Computed values

* a free-standing (112) film of 8 cation layers cut from tetragonal (P42/nmc) Hf0.5Zr0.5O2, indexed on a 3.6 × 3.6 × 5.2 Å cell, Hf and Zr in alternate planes, with 2 H2O taken up on each face per 37 Å² cell: r2SCAN+rVV10 (remark: not checked against measurements; it may have no barrier to the lower form; sensitive to the arrangement of H; only metastable) magnitude of the difference between its faces' vacuum levels 0.46 eV
* free-standing 4-cation-layer (0001) slab of hexagonal P-3m1 La2O3, Miller-indexed on a 3.9 × 3.9 × 6.1 Å cell, 2×2 surface supercell, 3 × (O → NH) on each face per 53 Å² cell: LDA on r2SCAN+rVV10 geometries (remark: not checked against measurements; sensitive to the arrangement of H) magnitude of the difference between its faces' vacuum levels 0.00 eV
* freestanding (001)-oriented film of GeO2 in the α-PbO2 structure (Pbcn, 6 cation layers thick), Miller indices referred to a 4.3 × 5.3 × 4.8 Å cell, 2×1 surface cell, 2 HF adsorbed per 46 Å² cell on each surface: r2SCAN+rVV10 (remark: not checked against measurements; sensitive to the arrangement of H) magnitude of the difference between its faces' vacuum levels 0.00 eV, change in ionisation energy from the bare film (from the bulk band edge, mean of both faces) -0.47 eV
* free-standing (001) slab of tetragonal (P42/nmc) HfO2 with 6 cation layers, planes indexed using lattice constants 3.6, 3.6, 5.2 Å, after adsorption of 2 H2O on each face of the 25 Å² cell: LDA on r2SCAN+rVV10 geometries (remark: not checked against measurements; the film left that phase as it relaxed, and what it became depends on the search; sensitive to the arrangement of H) magnitude of the difference between its faces' vacuum levels 0.00 eV